As dangling bond (backed by one Al, one Ga and one In) with added H near the interface of Al2O3 on As-terminated In0.5Ga0.5As(001), distance from interface 1 1.1 Å, within In0.5Ga0.5As, upper (001) face ending in As and adjoining Al2O3
functional: HISS
remark: one site in one model; shallow levels aren't counted; a lower structure may be missing
charge state stable throughout the band gap of In0.5Ga0.5As: 0.00 e

IrAl (CsCl prototype), Σ5 (310)[001] symmetric tilt GB, P on Ir site, areal solute density 1/0.85 nm⁻²
functional: RPBE
remark: not checked against measurements
solute-induced change in the work of separation per solute atom in the Rice-Wang model, lowest-energy site on either fracture surface (negative = embrittling): -1.63 eV

4H-SiC (P63mc), Cr on C's site, 4H polytype, quasi-cubic (k) C site, charge +1, 3 unpaired electrons, Cr relaxed off the site, like an interstitial beside a vacancy, no free-carrier scattering, 1e20 defects/cm³, averaged over directions
functional: r2SCAN + T-matrix and Boltzmann transport
remark: this method missed its lab check on dopants that give free carriers; the defect's scattering is probably a little low; leaves out scattering by the defect's spin or reorientation
lattice thermal conductivity at 300 K with a boundary scattering length of 20 nm: 21.4 W m-1 K-1
lattice thermal conductivity at 300 K with a boundary scattering length of 100 nm: 39.8 W m-1 K-1
lattice thermal conductivity at 300 K with a boundary scattering length of 1000 nm: 66.1 W m-1 K-1

(110)-oriented NiF2 surface, reaction NiCl* + F* + SiCl4(g) → NiCl2* + SiFCl3(g) at a top Ni atom (originally bonded to 5 F), 1.20 nm² supercell
functional: rev-vdW-DF2//r2SCAN+rVV10
remark: not checked against measurements; a state may be metastable; its electronic state is in doubt
ligand uptake energy (negative = exothermic): -0.68 eV

amorphous HfO2 with 6.7 OH per nm², (cyclopentadienyl)tris(dimethylamido)hafnium adsorbed on a full inhibitor layer of iodoethane (bound by EtI → C2H5* + I*; 1.7 per nm²), 1.19 nm² cell
functional: transition-state theory on HSE06-D3(BJ)//r2SCAN+rVV10
remark: not checked against measurements; one patch of a glass that a learned potential made; with estimated vibrations
Ea(molecular desorption, 250 °C) in the Arrhenius rate law: 1.06 eV
log10 of the first-order rate constant for molecular desorption in s⁻¹ at 150 °C: 6.5
log10 of the first-order rate constant for molecular desorption in s⁻¹ at 250 °C: 8.9
log10 of the first-order rate constant for molecular desorption in s⁻¹ at 350 °C: 10.6

InGaZnO4 (amorphous, low density, 5.24 g/cm³), In atom (neighbours O at 2.14, 2.16, 2.19, 2.22, 2.23 and 2.36 Å; nearest metal Ga at 3.00 Å; 4.99 Å from the defect) at an O vacancy (charge +1; the missing O was bonded to 1 In and 2 Zn; nearest metals Zn at 2.1 Å, Zn at 2.2 Å, In at 2.2 Å, Zn at 3.5 Å and In at 5.0 Å)
functional: LAK on r2SCAN geometries
remark: a learned potential made the glass; this form is never the stable one in HSE06
s-projected atomic spin population (PAW sphere): 0.009 electrons
np↑ − np↓ within the atomic PAW sphere: 0.004 electrons
net spin of d character in the atom's projector augmented-wave sphere: 0.001 electrons

oxygen vacancy (V_O) close to the interface between amorphous Al2O3 and amorphous In3GaZn2O8, a-In3GaZn2O8 side, 0.6 Å from interface 2, local coordination 1 Al + 1 Ga + 1 In
functional: DFT-HSE06
remark: one site in one model
net spin magnetic moment in charge state 0: 0.00 Bohr magnetons
closest Al···In approach across the vacancy at charge state 0: 2.89 Å

half-monolayer (2×1) phase of O in triply coordinated sites on Mo(110), N atom (in C2H6N; bonded to 2 C, and to 2 Mo of the surface) of reacted HfCp(NMe2)3 (split into C9H17HfN2 (on Mo and O) and C2H6N (on Mo)), adsorbate coverage of 0.89 per nm²
functional: RPBE ΔSCF on r2SCAN+rVV10 geometries
remark: its lab check passed, but had no case like this; other products may be lower
N 1s core-level binding energy relative to EF (calibrated against one experimental peak): 398.40 eV

N/Ti-terminated TiN(100) with adsorbed H2O
functional: rev-vdW-DF2
minimum adsorbate–surface O–Ti distance: 2.31 Å
d(O–H) in the adsorbate: 0.98 Å

gaseous NF2, name: nitrogen difluoride
functional: binary-encounter-Bethe (BEB) theory on Hartree-Fock orbitals with an ωB97M-V threshold
remark: not checked against measurements
total electron-impact ionization cross section at 200 eV: 3.26 Å²
total electron-impact ionization cross section at 500 eV: 2.20 Å²
total electron-impact ionization cross section at 1000 eV: 1.42 Å²

reaction Ru(C6H6)(tmm)* → Ru(C6H6)* + tmm* on Ru(0001), tmm: trimethylenemethane
functional: harmonic transition-state theory on RPBE//rev-vdW-DF2
remark: the path may rise further; only an estimate, as no saddle converged
log₁₀(k_−1/s⁻¹), reverse step, per site with θ = 1 for each reacting adsorbate, T = 300 °C: -30.3
log10 of the reactive sticking coefficient at 300 °C: -26.6

alpha-quartz silicon dioxide (P3_221), vacancy–magnesium complex (V_O–Mg_Si), charge -1, spin 1/2, about C1 symmetry, nucleus: Si with 3 O at 1.61 to 1.62 Å, with the most spin
functional: r2SCAN on HSE06 geometries
remark: the isotropic part lacks core polarization
A_iso(²⁹Si): -1001 MHz
axial spin-dipolar term b of the ²⁹Si A-tensor (A∥ = a_iso + 2b): -53.4 MHz

gas-phase dissociation AlH2(NMe2) → AlH(NMe2) + H
functional: CCSD(T)//ωB97X-D3(BJ)
remark: not checked against measurements
bond strength (BDE, 0 K): 3.65 eV

Si(100)-2×1 with the dangling bond of every dimer atom saturated by one Cl, etch step (*Si)2(*SiCl)SnCl + Cl2(g) → (*Si)(*SiCl)SnCl2 + *SiCl (Cl2 breaking the Sn-Si back bond; Sn in place of the reacting Si atom), cell area 1.18 nm²
functional: HSE06-D3(BJ)//r2SCAN+rVV10
remark: r2SCAN+rVV10 missed its lab check on barriers; a higher saddle may lie on the way; a lower path may exist
forward barrier from the adsorbed state: 0.71 eV
ETS (relative to separated reactants): 0.51 eV
backward barrier: 1.96 eV
effective barrier (largest energy rise from an earlier to a later state along the pathway): 0.76 eV

amorphous In-Ga-Zn oxide (In:Ga:Zn = 5:1:3), O atom (bonded to 2 In and 1 Ga; 3.94 Å from the defect) at interstitial H (charge -1; as H on metal; nearest metals Zn at 1.7 Å, Ga at 1.7 Å, Zn at 2.8 Å, Zn at 2.9 Å and Ga at 3.1 Å)
functional: DFT-r2SCAN
remark: such values missed their lab check; a learned potential made the glass; usually not the lowest form at this charge; includes a lasting rearrangement of the glass
C_Q (e²qQ/h) of ¹⁷O: 5.87 MHz
quadrupolar asymmetry: 0.43

Ga(CH3)3 + BCl3 → Ga(CH3)2Cl + BCl2CH3 (gas-phase ligand exchange)
functional: ωB97M-V//ωB97X-D3(BJ)
remark: not checked against measurements
enthalpic barrier at 298 K from infinitely separated reactants along the singlet reaction path: 18.9 kJ mol⁻¹

hydroxylated α-Al2O3(0001), with 15.3 bridging OH per nm², surface O atom (bonded to 2 Al, and to Hf of the adsorbate; level with the adsorbate-free surface's top heavy atom; one of 3 alike) beside the adsorbed product of the step O-H* + (O)2HfCl2* → (O)3HfCl* + HCl (earlier: HfCl4 binds at O-H and loses Cl as HCl, then the grafted group loses Cl as HCl to another O-H), coverage 0.73 per nm²
functional: r2SCAN ΔSCF on r2SCAN+rVV10 geometries
remark: its lab check passed, but had no case like this; the product may have lower forms
BE(O 1s) relative to E_vac of the surface prior to adsorption (single-line experimental calibration): 534.33 eV
O 1s binding energy shift relative to the substrate peak: 0.09 eV
initial-state part of BE(O 1s) − BE(substrate O 1s): 0.12 eV
final-state component of the O 1s CLS (referenced to the substrate line): -0.03 eV

Si0.5Ge0.5(100)(2×1) with one H per dimer atom, after H-to-Cl exchange of 6.5 H/nm², reaction H(surface) + HCl(g) → Cl(surface) + H2(g), 1.23 nm² supercell
functional: r2SCAN+rVV10
remark: this method missed its lab check on metals; one random arrangement of the alloy
average ΔE of reaction over the coverage range from zero to the present coverage: -0.71 eV
avg. reaction energy, initial coverage 4.9 nm⁻², final coverage as stated: -0.55 eV

an isolated pair of neutral Cl and Cr atoms, lowest electronic state found, head-on collision, by centre-of-mass energy
functional: scalar-relativistic ωB97M-V
remark: not checked against measurements
distance of closest approach at 1000 eV: 0.4709 Å
distance of closest approach at 3000 eV: 0.3114 Å

anion dissociation (SiH2FCl⁻ → SiH2F + Cl⁻, gas phase)
functional: ωB97M-V//ωB97X-D3(BJ)
remark: not checked against measurements; the ion is at best metastable
dissociation energy at 0 K: 1.15 eV

the reaction SiHN(C(CH3)(NCH3))(CH3)* → Me-amd* + SiH* on Ir(111), Me-amd: N,N'-dimethylacetamidinate
functional: harmonic transition-state theory on rev-vdW-DF2
remark: this method missed its lab check on barriers
base-10 logarithm of the forward reaction rate constant in s⁻¹ at 200 °C: 10.9
base-10 logarithm of the forward reaction rate constant in s⁻¹ at 300 °C: 11.4
base-10 logarithm of the forward reaction rate constant in s⁻¹ at 400 °C: 11.6
log₁₀(k_−1/s⁻¹), reverse step, per site with θ = 1 for each reacting adsorbate, T = 300 °C: 8.0

SiO2 on Si(001), Si dangling bond (backed by three Si, a model of the Pb1 centre) with added S near the interface, 0.7 Å into the Si from interface 2
functional: DFT-HSE06
remark: one site in one model; a lower structure may be missing; the passivant also bonds to other atoms; this method missed its lab check
ε(+1/0) − E_VBM, Si: 0.11 eV
ε(0/-1) − E_VBM, Si: 0.62 eV

fcc Rh(100) roughened by a two-layer-high mound of about one monolayer of its own atoms, 116 Å² surface cell
functional: PBEsol + Boltzmann transport
remark: the same calculation in r2SCAN missed its lab check
non-specularity 1 − p of electron scattering (0 if specular): 0.942
resistivity size-effect coefficient per surface, Δρ × t, thick-film limit: 6.31 μΩ cm nm

cubic gallium(III) phosphide, phosphorus-site boron (B_P), 1×10²⁰ cm⁻³ of defects in the -2 charge state, neglecting phonon-carrier scattering
functional: PBEsol (partly with r2SCAN force constants) + T-matrix and Boltzmann transport
remark: the same calculation in r2SCAN missed its lab check on dopants that give free carriers
average mass-only phonon-defect scattering rate at 0.5 THz: 0.00091 ns⁻¹
average mass-only phonon-defect scattering rate at 1 THz: 0.015 ns⁻¹
average mass-only phonon-defect scattering rate at 1.5 THz: 0.089 ns⁻¹
average mass-only phonon-defect scattering rate at 2 THz: 0.38 ns⁻¹
average mass-only phonon-defect scattering rate at 3 THz: 3.7 ns⁻¹

clean Cu(111), reaction AlMe3 → AlMe2* + Me* (dissociative adsorption), 0.88 nm² supercell
functional: RPBE//r2SCAN+rVV10
remark: not checked against measurements
E_ads of the unreacted molecule (negative = bound): 0.38 eV
reaction energy ΔE, separated reactants → product: 0.42 eV

zinc-blende indium(III) arsenide, arsenic-site sulfur (S_As), q = +1, defect density 1×10²⁰ cm⁻³, RTA at 300 K, without phonon-carrier scattering
functional: HSE06 (partly with r2SCAN force constants) + T-matrix and Boltzmann transport
remark: the same calculation in r2SCAN missed its lab check on dopants that give free carriers; the defect's scattering is probably a little low
ν at 50% cumulative κL: 1.1 THz
phonon MFP at 50% thermal conductivity accumulation: 440 nm

tetragonal (P42/nmc) Hf0.5Zr0.5O2 with Mg on 6.25% of the cation sites and compensating vacancies on 3.12% of the O sites, clamped to the polar phase's (001) plane at -2% biaxial strain, in its own lowest orientation, one quasi-random Hf15Zr15Mg2O62 cell
functional: DFT-PBEsol
remark: the same calculation in r2SCAN+rVV10 missed its lab check; the tetragonal cell is distorted, and is tetragonal only on average
mean static k value at fixed strain: 38.6
static dielectric constant ε33 along the film normal (fixed strain, 4-fold axis along the normal): 21.5
lowest eigenvalue of the clamped static dielectric tensor: 21.4
intermediate principal low-frequency dielectric constant at constant strain, ionic plus electronic: 38.6
largest principal low-frequency dielectric constant, clamped (fixed strain): 55.8

cristobalite-like germanium diselenide (I-42d), germanium-site molybdenum (Mo_Ge)
functional: r2SCAN+rVV10
remark: this charge state isn't settled
Bader charge of the Mo atom in charge state 0: 1.22 e
Bader charge of the Mo atom in charge state -2: 1.22 e

Si2CN4 (silicon carbodiimide nitride) (Aea2), nitrogen-site oxygen (O_N), Wyckoff 8b, 1 × C at ⟨d⟩ = 1.21 Å, all Δμ = 0 relative to the elements
functional: DFT-HSE06
remark: not checked against measurements
formation energy with the Fermi level at midgap: -0.26 eV
defect charge state q (EF at midgap): 0.00 e
ΔEf(q = +1) with the Fermi energy at the VBM: -3.15 eV
ΔEf(q = 0) with the Fermi energy at the VBM: -0.26 eV
ΔEf(q = -1) with the Fermi energy at the VBM: 3.12 eV

clean W(100) surface, one impact of a neutral 8 eV He atom, incident along the normal, on a line that passes 1.87 Å from W at the top and 1.94 Å from W at the top, slab at 0 K
functional: r2SCAN molecular dynamics
remark: not checked against measurements; one trajectory, not a mean
number of broken bonds remaining in the slab: 0.00

cubic diamond (carbon), substitutional bromine (Br_C), charge state +1
functional: DFT-r2SCAN
distance between Br and its 3 nearest C neighbours: 1.85 Å
spring constant along the Br–C axis for each of the 3 nearest C atoms: 11.1 eV/Å²
distance between Br and its 4th closest C neighbour: 1.96 Å
Br–C stretching force constant for the 4th nearest C atom: 5.9 eV/Å²

oxygen vacancy in amorphous In–Ga–Zn–O (In:Ga:Zn = 3:1:1), structure 1, 168 atoms per cell, EF = EC, μ = ½E(O2)
functional: HISS
remark: a learned potential made the glass; not checked against measurements
lowest defect formation energy over all sites, charge state +2: 2.56 eV
lowest defect formation energy over all sites, charge state 0: 2.81 eV